Crystal	Theory	Remark	Result
UN2(111) (Fm-3m) with a CoSi(111) (P213) overlayer	r²SCAN+rVV10	this method failed a lab check: work of separation	work per unit area to separate the interface into two free surfaces 3.14 J/m^2
Cmcm ZrSi2(021) on C2/c Y2SiO5(11-1)	r²SCAN+rVV10	this method failed a lab check: work of separation	work per unit area to separate the interface into two free surfaces 0.988 J/m^2
Nb2Se(001) (C2/m) with a Mo2C(010) (Pbcn) overlayer	r²SCAN+rVV10	-	work per unit area to separate the interface into two free surfaces 2.80 J/m^2; closest atomic contact across the interface 2.14 Å; work function of Mo2C minus that of Nb2Se 0.794 eV
P-3m1 La2O3(0001) on Pmn21 AgCu2PS4(110)	r²SCAN+rVV10	-	work per unit area to separate the interface into two free surfaces 0.426 J/m^2; closest atomic contact across the interface 1.94 Å; interface dipole Δ -0.677 eV